| formula | space group | case | method | remark | result |
|---|---|---|---|---|---|
| V₃GaO₈ | Cm | (010) facet, V3GaO8 termination above V3GaO8, from the bulk band edges | r²SCAN+U | - | electron affinity 5.0 eV |
| CdS | P6₃mc | Co_Cd center, 2b position, fractional coordinates 1/3, 2/3, 0.17 | r²SCAN+rVV10 with HSE06 band edges | further charges may be stable | zero phonon line (electron capture at charge +1) 1.94 eV; relaxation energy (electron capture at charge +1) 0.19 eV; mean phonon energy (electron capture at charge +1) 36 meV; lower bound on the Huang Rhys factor (electron capture at charge +1) 5.4; classical barrier to nonradiative capture (electron capture at charge +1) 3.94 eV; emission peak if radiative (electron capture at charge +1) 1.75 eV |
| rhombohedral AlLaO₃ | R3̄c | interstitial Zr diffusion, +2 charge state, unpaired electrons: 2 | hybrid DFT (HSE06) | In HSE06 the form with 0 unpaired electrons is 0.20 eV lower, and its own barrier is 2.22 eV | migration barrier (in all three dimensions) 1.67 eV |
| Sc₅As₂Se | Pnma | (100) facet, 2 Sc termination above Se and, on the other side, 2 As termination above Sc | DFT (r2SCAN) | - | mean surface energy 1.16 J/m²; mean tensile surface stress averaged over directions 1.2 N/m |
| La₄N₂Se₃ | C2/c | Seᵢ center, at the allowed chemical potentials that minimize its formation energy | r²SCAN+rVV10 with HSE06 band edges | - | formation energy with Fermi level at valence band top (charge +2) 1.77 eV; formation energy with Fermi level at valence band top (charge +1) 3.00 eV; formation energy with Fermi level at valence band top (charge 0) 3.33 eV; formation energy with Fermi level at valence band top (charge -1) 5.23 eV; formation energy with Fermi level at valence band top (charge -2) 6.65 eV |
| β-Ga₂O₃ | - | nearest-neighbor In_Ga–Zn_Ga pair | PBE0 | - | transition level above valence band (+1/0) 1.01 eV; transition level above valence band (0/-1) 1.33 eV |
| Al₅Y₃O₁₂ garnet | - | Mg_Y center | DD-RSH-CAM | - | transition level above valence band (+3/+2) 1.27 eV; transition level below conduction band (+3/+2) 6.88 eV; transition level above valence band (+2/+1) 1.52 eV; transition level below conduction band (+2/+1) 6.63 eV; transition level above valence band (+1/0) 1.87 eV; transition level below conduction band (+1/0) 6.27 eV |
| Al₂SeS₂ | C2/m | - | r²SCAN+rVV10 | - | exfoliation energy 15.6 meV/Å²; exfoliation energy 34 meV/atom; layer ionisation energy 6.19 eV; layer electron affinity 3.59 eV |
| BaGa2Ge2O8 | P21/c | Co on Ga's site, site 4e at 0.43 0.08 0.73 | r²SCAN with HSE06 band edges | further charges may be stable | transition level above valence band (+1/0) 1.76 eV; transition level below conduction band (+1/0) 3.56 eV; transition level above valence band (0/-1) 3.57 eV; transition level below conduction band (0/-1) 1.75 eV |
| AgLa₃GeS₇ | P6₃ | (112̄0) facet, La termination above S, from the bulk band edges | DFT (r2SCAN) | - | ionization energy 4.5 eV |
| HfMn₀.₅Al₁.₅ | P6₃/mmc | random solid solution | DFT (r2SCAN) | - | mixing energy -29.5 meV/atom; interaction parameter -0.236 eV per shared site; density 8.07 g/cm³; volume above Vegard's law 0.8 % |
| C₂H₆K₃O₈P | P1̄ | (100) facet, a half layer of O termination above H | r²SCAN+rVV10 | - | surface energy 0.4 J/m2 |